Compound; Space group; Case; Functional; Formation enthalpy [eV atom⁻¹]; experiment
LiMgGa₂; F4̄3m; -; r²SCAN+rVV10; -0.10; -
Hf₂NiP; P2₁/m; -; r2SCAN meta-GGA; -1.04; -
Ba3La8AgF32; P1; -; PBE0; -4.07; -
TiWO₄; P2/m; -; r²SCAN+U; -2.63; -
Rh2Pt; Pnma; -; r2SCAN meta-GGA; -0.02; -
L12 MnPt3; Pm-3m; -; r2SCAN meta-GGA; -0.52; -
Pd18Ge9F; P3; no spin; r2SCAN meta-GGA; -0.54; -
Ti2TcSi6; C222; -; r2SCAN meta-GGA; -0.51; -
ZnAlSbTe; R3m; -; r²SCAN+rVV10; -0.25; -
KAg₂PS₄; I4̄2m; -; r²SCAN+rVV10; -0.59; -
C11b Ti₂Pd; -; -; r2SCAN meta-GGA; -0.46; -
InVO₂; C2/m; -; r2SCAN meta-GGA; -2.00; -
Ca₂Cu₂Ag; Cmmm; -; r2SCAN meta-GGA; -0.15; -
Fe3Pt4Ag; P4/mmm; -; r2SCAN meta-GGA; -0.27; -
CaAlO(BO₃); Ccc2; -; r²SCAN+rVV10; -3.17; -
Sr₂BeSi₂O₇; P4̄2₁m; -; r2SCAN meta-GGA; -3.22; -
Nb4CoSi; P4/mcc; -; DFT (PBEsol); -0.39; -
BaAg₂SnS₄; I222; -; r2SCAN meta-GGA; -0.93; -
Sr₂HfO₄; P4₂/ncm; -; r2SCAN meta-GGA; -3.45; -
Zn₂GaPN₄; Pmn2₁; -; r²SCAN+rVV10; -0.64; -
Sr₂Pd₃In; R3̄m; -; r2SCAN meta-GGA; -0.68; -
chalcopyrite ZnSnP2; I-42d; -; HSE06+D3; -0.24; formation enthalpy = -86.6 kJ/mol
Sc₅ZrN₆; C2/m; -; r2SCAN meta-GGA; -2.18; -
Ca₅Al₂Sb₆; Pbam; -; r2SCAN meta-GGA; -0.95; -